DFT results

Q: What does rVV10 give for 4H-SZn (started as P63mc (form 2)) (remark: doubtful: it includes the strain energy of another functional's geometry)?
A: The energy relative to wurtzite is -2.42 meV per atom.

Task: estimate the r2SCAN meta-GGA result for cubic InN (remark: doubtful: it includes the strain energy of another functional's geometry).
Answer: energy relative to wurtzite 13.04 meV per atom

Q: What does rigid-ion Morse (force field) give for sodalite-type MgO?
A: The energy relative to wurtzite is 125.3 meV per atom.

Q: What does PET-OMat-S (machine-learned potential) give for AlN (Fm-3m, No. 225)?
A: The energy relative to wurtzite is 178.0 meV per atom.

Q: What does optB88-vdW give for CdS (P-6m2, No. 187)?
A: The energy relative to wurtzite is 284.4 meV per atom.

Task: estimate the DFT (PBE) result for zinc-blende GaN (F-43m, No. 216).
Answer: energy relative to wurtzite 5.21 meV per atom

Q: What does r2SCAN meta-GGA give for BN (F-43m, No. 216) (remark: doubtful: it includes the strain energy of another functional's geometry)?
A: The energy relative to wurtzite is -19.50 meV per atom.

Task: estimate the LAK result for zinc-blende SiGe (F-43m) (remark: doubtful: it includes the strain energy of another functional's geometry).
Answer: energy relative to wurtzite -18.12 meV per atom

Q: What does LDA (VWN) give for rock-salt OZn (Fm-3m, No. 225) (remark: doubtful: it includes the strain energy of another functional's geometry)?
A: The energy relative to wurtzite is 104.8 meV per atom.

Q: What does PET-OMat-S (machine-learned potential) give for NiAs-type MgTe (P63/mmc, No. 194)?
A: The energy relative to wurtzite is 54.57 meV per atom.

Q: What does PBE+D3(BJ) give for B1 CdTe (remark: doubtful: it includes the strain energy of another functional's geometry)?
A: The energy relative to wurtzite is 69.58 meV per atom.

Q: What does WC give for δ-WN (P-6m2) (remark: doubtful: it includes the strain energy of another functional's geometry)?
A: The energy relative to wurtzite is -55.62 meV per atom.